DFT (PBEsol) predicts that Rb₂Sb₂TeSe₃ (P1, No. 1) (remark: doubtful: two programs disagree under PBEsol) has a harmonic mean of the directional hole effective masses of 1.684 mₑ.

rev-vdW-DF2 gives Bi₂SnGeSb₂Te₈ (Pm, No. 6) (remark: doubtful: the gap is so narrow that the bands may be inverted) a harmonic mean of the directional hole effective masses of 0.065 mₑ.

hybrid DFT (HSE06) gives NaBaTiBiO6 (F-43m) (+1% biaxial strain in the (001) plane) (remark: doubtful) a harmonic mean of the directional hole effective masses of 1.282 mₑ.

TM predicts that Sr₁₀N₄SeS₃ (P1, No. 1) has a harmonic mean of the directional hole effective masses of 2.121 mₑ.

r2SCAN+rVV10+SOC gives Pb₄H₈N₂S₂ (C2/c, No. 15) (remark: doubtful) a harmonic mean of the directional hole effective masses of 0.638 mₑ.

DFT (r2SCAN) gives ScHf₂NbO₈ (scandium hafnium niobium oxide) (I4̄m2, No. 119) a harmonic mean of the directional hole effective masses of 2.670 mₑ.

DFT (r2SCAN) gives Au₃Cu₃P₂S₈ (P1, No. 1) (keeping the Ag₃Cu₃P₂S₈ lattice) (remark: doubtful) a harmonic mean of the directional hole effective masses of 0.690 mₑ.

DFT (r2SCAN) gives yttrium tantalate (Cmc2₁, No. 36) (uniaxial strain ∥ [001]: +3%, transverse dimensions constant) (remark: doubtful) a harmonic mean of the directional hole effective masses of 3.052 mₑ.

DFT (PBEsol) predicts that hexagonal zinc telluride (P6₃mc, No. 186) ((112̄0)-plane biaxial strain: -1.5%) has a harmonic mean of the directional hole effective masses of 0.247 mₑ, an E(ε) − E(0) of 4.174 meV/atom and an average of the two in-plane principal stresses (tension taken as positive) of -1.440 GPa. Experimentally, unstrained ZnTe (F-43m) has a hole mass of 0.6 m_e (300 K).

DFT (PBEsol) gives Bi₃SbV₄O₁₆ (P2, No. 3) (remark: doubtful: two programs disagree under PBEsol) a harmonic mean of the directional hole effective masses of 1.590 mₑ.

r2SCAN+D3(BJ) predicts that C₄H₇N₃S₂ (P2₁/c, No. 14) (remark: doubtful: the cells may differ in a second way, such as a distortion that only some of them made, so their differences needn't come from the stated change) has a harmonic mean of the directional hole effective masses of 1.293 mₑ.

r2SCAN+D3(BJ) gives cysteine (P2₁2₁2₁, No. 19) (remark: doubtful) a harmonic mean of the directional hole effective masses of 9.131 mₑ.

r2SCAN+D3(BJ) predicts that ordered AlP₀.₅As₀.₅ (R3̄m, No. 166) has a harmonic mean of the directional hole effective masses of 0.199 mₑ.

hybrid DFT (HSE06) gives La3YLu2O9 (P3m1) (remark: doubtful) a harmonic mean of the directional hole effective masses of 1.791 mₑ.

DFT (r2SCAN) gives Cd2Hg2Zn4SeS7 (Pm) (+4.5% shear strain between [010] and [001]) a harmonic mean of the directional hole effective masses of 0.371 mₑ, an E(ε) − E(0) of 2.431 meV/atom and a shear stress of 0.743 GPa.

DFT (LDA) gives C₁₄H₈Se₂ (P2₁/c, No. 14) (remark: doubtful) a harmonic mean of the directional hole effective masses of 3.662 mₑ.

DFT (PBEsol) predicts that SrMg₂Te₃ (strontium magnesium telluride) (P3̄m1, No. 164) has a harmonic mean of the directional hole effective masses of 0.280 mₑ.

HISS gives C9H6AuClN3PS3 (P-1) (remark: doubtful: the result may owe much to the strain of another method's geometry) a harmonic mean of the directional hole effective masses of 2.545 mₑ.

DFT (r2SCAN) gives MgCu₂I₄ (magnesium copper iodide) (I4̄2m, No. 121) a harmonic mean of the directional hole effective masses of 0.866 mₑ, a Voigt–Reuss–Hill shear modulus of 10.59 GPa, an aggregate Young's modulus Y (VRH) of 27.37 GPa, a stiffness matrix element C11 of 31.48 GPa and a stiffness matrix element C12 of 19.05 GPa.

DFT (r2SCAN) predicts that Cs₂K₄I₅Br (Amm2, No. 38) ([001], [010] shear strain component = +5.4%) has a harmonic mean of the directional hole effective masses of 1.258 mₑ, an E(ε) − E(0) of 1.256 meV/atom and a shear stress of 0.159 GPa.

DFT (PBEsol) gives ZnAc₂O₄ (zinc actinium oxide) (I4/mmm, No. 139) (+1% biaxial strain in (001), no Poisson relaxation) a harmonic mean of the directional hole effective masses of 0.690 mₑ, an E(ε) − E(0) of 2.676 meV/atom and an average of the two in-plane principal stresses (tension taken as positive) of 3.146 GPa.

r2SCAN+D3(BJ) predicts that C₂₇H₂₂N₂O (P1̄, No. 2) (at 2 GPa) (remark: doubtful: the cell isn't fully relaxed) has a harmonic mean of the directional hole effective masses of 2.140 mₑ.

vdW-DF-cx gives PoAsBr (P3m1) (remark: doubtful: the gap is so narrow that the bands may be inverted) a harmonic mean of the directional hole effective masses of 0.189 mₑ.

DFT (r2SCAN) predicts that silver phosphate (Pnma, No. 62) has a harmonic mean of the directional hole effective masses of 2.686 mₑ.

DFT (LDA) gives C₆H₄BCl₃N₂Se (C2/m, No. 12) (remark: doubtful) a harmonic mean of the directional hole effective masses of 2.627 mₑ.

DFT (PBEsol) gives MgZnMo₂N₄ (magnesium zinc molybdenum nitride) (P3̄m1, No. 164) (-2.4% [0001] uniaxial strain) a harmonic mean of the directional hole effective masses of 0.628 mₑ, an E(ε) − E(0) of 10.62 meV/atom and a uniaxial normal stress (compression negative) of -14.52 GPa.

DFT (LDA) predicts that Hf2Sn3S4Se6 (P3m1) (+1.5% biaxial strain in the (0001) plane) has a harmonic mean of the directional hole effective masses of 0.273 mₑ.

AK13 gives Mg₂Sn₂PAs₃ (Pm, No. 6) a harmonic mean of the directional hole effective masses of 0.397 mₑ.

LAK gives RbOsF₆ (rubidium osmium fluoride) (R3̄m, No. 166) a harmonic mean of the directional hole effective masses of 5.649 mₑ and a maximum local spin moment of 2.399 μB.

WC predicts that PbMnCdF₆ (lead manganese cadmium fluoride) (P312, No. 149) has a harmonic mean of the directional hole effective masses of 3.491 mₑ, a maximum local spin moment of 4.434 μB, a magnetocrystalline anisotropy energy (positive for an easy axis) of -0.015 meV/atom, a MAE density (easy axis if positive) of -0.145 MJ/m³ and a local orbital moment on the most magnetic species of 0.004 μB.

DFT (r2SCAN) predicts that LiBi₄Nb₃O₁₄ (lithium bismuth niobium oxide) (C2/c, No. 15) ([001], [010] shear strain component = +3%) has a harmonic mean of the directional hole effective masses of 1.291 mₑ, an E(ε) − E(0) of 2.074 meV/atom and a shear stress of 1.619 GPa.

r2SCAN+D3(BJ) predicts that La₂GeCl₂ (R3̄m, No. 166) ((0001)-plane biaxial strain: +1.6%) has a harmonic mean of the directional hole effective masses of 0.874 mₑ, an E(ε) − E(0) of 4.136 meV/atom and an average of the two in-plane principal stresses (tension taken as positive) of 1.408 GPa.